{"compound": "Sc2NbCo2", "space_group": "Immm", "method": "DFT (r2SCAN)", "plasma frequency [eV]": 3.16, "root mean square (RMS) electron velocity on the Fermi surface [×10⁵ m/s]": 3.04, "ρ_0λ product [×10⁻¹⁶ Ω m²]": 17.2, "ω_p,min [eV]": 1.86, "largest principal value of ω_p [eV]": 4.33, "resistivity–mean free path product along the best axis [×10⁻¹⁶ Ω m²]": 10.2}
{"compound": "RhYCa₂O₆", "space_group": "P2₁/c", "method": "DFT (r2SCAN)", "plasma frequency [eV]": 1.42, "root mean square (RMS) electron velocity on the Fermi surface [×10⁵ m/s]": 1.58, "ρ_0λ product [×10⁻¹⁶ Ω m²]": 42.2, "ω_p,min [eV]": 1.27, "largest principal value of ω_p [eV]": 1.52, "resistivity–mean free path product along the best axis [×10⁻¹⁶ Ω m²]": 37.2}
{"compound": "Sr3AgAu3", "space_group": "C2/m", "method": "DFT (r2SCAN)", "plasma frequency [eV]": 3.20, "root mean square (RMS) electron velocity on the Fermi surface [×10⁵ m/s]": 4.60, "ρ_0λ product [×10⁻¹⁶ Ω m²]": 25.2, "ω_p,min [eV]": 2.77, "largest principal value of ω_p [eV]": 3.70, "resistivity–mean free path product along the best axis [×10⁻¹⁶ Ω m²]": 21.8}
{"compound": "ZrMg₃", "space_group": "P4/mmm", "method": "DFT (r2SCAN)", "plasma frequency [eV]": 3.70, "root mean square (RMS) electron velocity on the Fermi surface [×10⁵ m/s]": 4.66, "ρ_0λ product [×10⁻¹⁶ Ω m²]": 19.3, "ω_p,min [eV]": 2.31, "largest principal value of ω_p [eV]": 4.23, "resistivity–mean free path product along the best axis [×10⁻¹⁶ Ω m²]": 15.0}
{"compound": "In₈Mg₂Ca", "space_group": "C2/m", "method": "DFT (r2SCAN)", "plasma frequency [eV]": 5.94, "root mean square (RMS) electron velocity on the Fermi surface [×10⁵ m/s]": 9.05, "ρ_0λ product [×10⁻¹⁶ Ω m²]": 13.7, "ω_p,min [eV]": 5.64, "largest principal value of ω_p [eV]": 6.25, "resistivity–mean free path product along the best axis [×10⁻¹⁶ Ω m²]": 13.0}
{"compound": "Sc3HfZr4", "space_group": "Pmn21", "method": "DFT (r2SCAN)", "plasma frequency [eV]": 2.16, "root mean square (RMS) electron velocity on the Fermi surface [×10⁵ m/s]": 1.94, "ρ_0λ product [×10⁻¹⁶ Ω m²]": 22.7, "ω_p,min [eV]": 1.81, "largest principal value of ω_p [eV]": 2.37, "resistivity–mean free path product along the best axis [×10⁻¹⁶ Ω m²]": 20.1}
{"compound": "RuNi₃Y₂As₄", "space_group": "P4̄m2", "method": "DFT (r2SCAN)", "plasma frequency [eV]": 3.09, "root mean square (RMS) electron velocity on the Fermi surface [×10⁵ m/s]": 5.04, "ρ_0λ product [×10⁻¹⁶ Ω m²]": 28.7, "ω_p,min [eV]": 2.79, "largest principal value of ω_p [eV]": 3.23, "resistivity–mean free path product along the best axis [×10⁻¹⁶ Ω m²]": 25.5}
{"compound": "NiFe₃Mo₆N₂", "space_group": "P2₁", "method": "DFT (r2SCAN)", "plasma frequency [eV]": 1.36, "root mean square (RMS) electron velocity on the Fermi surface [×10⁵ m/s]": 1.31, "ρ_0λ product [×10⁻¹⁶ Ω m²]": 39.7, "ω_p,min [eV]": 1.35, "largest principal value of ω_p [eV]": 1.37, "resistivity–mean free path product along the best axis [×10⁻¹⁶ Ω m²]": 38.4}